Calculated properties

a-SiO₂ at a surface coverage of 4.1 OH/nm², reaction O-H* + O-Ta(OEt)4* → (O)2Ta(OEt)3* + EtOH (later ligand exchange; following O-H* + Ta(OEt)5 → O-Ta(OEt)4* + EtOH; the grafted Ta is bonded to one O and one OH of the surface), 1.45 nm² cell by r²SCAN+rVV10 (remark: one patch of a glass that a learned potential made) => zero-point correction to the activation barrier -0.11 eV, zero-point correction to the reaction energy (to the separated products) -0.06 eV
Cu(P(CH3)3)(acac) adsorbed on Al-terminated θ-CuAl2(001) precovered with 16.4 H per nm², 1.83 nm² cell, acac: acetylacetonate by rev-vdW-DF2 (remark: the surface itself rearranges; a bond is so stretched that an adsorbate may be little more than its pieces; the layer rearranges into a higher form than its reference, and a lower one may exist; an adsorbed state may be short-lived; it may split as it lands; may include a further rebuilding of the surface) => Cu-P bond length within the adsorbate 2.25 Å, C-P bond length within the adsorbate 1.83 Å
Si₃H₈(ads) → SiH₃SiH₂SiH₂(ads) + H(ads) on Si-terminated tetragonal MoSi₂(112), (CH₃)₃CN-precovered at 2.4 nm⁻², 1.65 nm² cell by rev-vdW-DF2 (remark: not checked against measurements) => reaction energy (each species adsorbed separately) -0.80 eV
unpassivated Ru(0001) surface, reaction CoCp2 → Co(C5H5)* + C5H5* (dissociative adsorption), 1.01 nm² cell by r²SCAN+rVV10 (remark: the saddle may be that of another motion) => zero-point correction to the activation barrier (from the adsorbed state) -0.03 eV, zero-point correction to the transition-state energy (relative to the separated reactants) -0.13 eV
aqueous cleavage of the Ge-Si bond of Ge(OH)2-Si on an edge of a ten-atom cage cut from silicon and capped with H, as on a (100) face, with Si elsewhere (a cluster model of SiGe) by HF, 3 further explicit waters, etchant at 1 mol/L, an alternative to the lowest path found, associative path by ωB97M-V/C-PCM//B3LYP-D4 (remark: this method missed its lab check; ωB97M-V's barriers for Ge and SiGe are far above those from measured etch rates) => Gibbs energy barrier at 25 °C (largest rise from the reactants or any minimum reached first) 134.3 kJ/mol
In₂S₃/In₂S₃ bilayer with α-In₂Se₃-type layers, octahedral sides outward and stacking sequence AcBbA BcCaB, under a vertical pressure of 1 GPa, sites lettered from the bottom, anions in capitals by HSE06 on r²SCAN+rVV10 geometries (remark: not checked against measurements; a layer's own planes slip at some shifts, so it may keep its form only by symmetry) => mean electrostatic potential at the upper layer's atoms minus the lower's 27.3 mV
4-layer GaSe in the AbbA-BaaB-AbbA-BaaB stacking order, sites lettered from the bottom, anions in capitals by rev-vdW-DF2 (remark: not checked against measurements) => mean electrostatic potential at layer 2's atoms minus layer 1's (from the bottom) 12.0 mV, mean electrostatic potential at layer 3's atoms minus layer 2's (from the bottom) 0.0 mV, mean electrostatic potential at layer 4's atoms minus layer 3's (from the bottom) -12.0 mV
the aqueous cleavage of the Si-N bond of Si(NH2)2(OH)-NH2 (a cluster model of silicon nitride) by H2F3⁻, 3 further explicit waters, etchant at 1 mol/L, an alternative to the lowest path found, associative path by ωB97M-V/SMD//B3LYP-D4 (remark: this method missed its lab check; ωB97M-V's Si-N barriers are far below those from measured etch rates) => Gibbs energy barrier at 25 °C (largest rise from the reactants or any minimum reached first) 33.5 kJ/mol